When the gas-phase abstraction reaction Al(CH3CH(CH3)O)(CH3)2 + H → Al(CH3CH(CH2)O)(CH3)2 + H2 is calculated with ωB97X-D3(BJ), the C-H distance (reacting bond in the first reactant) is 1.10 Å, the C-H Mayer bond order (reacting bond in the first reactant) is 0.97, the Hirshfeld charge on the Al in the first reactant is 0.61 e and the Hirshfeld charge on the C at the reaction site in the first reactant is -0.12 e.